Calculated properties

| compound | system | method | remark | transition-state energy relative to the gas-phase reactant [eV] |
|---|---|---|---|---|
| dissociation of adsorbed HCOOH into HCOO* and H* on Ru(0001) bearing 1.3 2,3-dimethyl-1,3-butadiene per nm² | 1.59 nm² cell, dmbd: 2,3-dimethylbutadiene | rev-vdW-DF2 | this method missed its lab check on clean surfaces' barriers; any barrier to entering the layer is left out | -0.61 |
| elementary step HCOOH(ad) → HCOO(ad) + H(ad) on acac-modified Mo(321) (ligand density 1.8 nm⁻²) | 1.67 nm² cell, acac: acetylacetonate | r²SCAN+rVV10//rev-vdW-DF2 | the same calculation in rev-vdW-DF2 missed its lab check on clean surfaces' barriers; the layer has a lower arrangement that the search missed; any barrier to entering the layer is left out | -1.58 |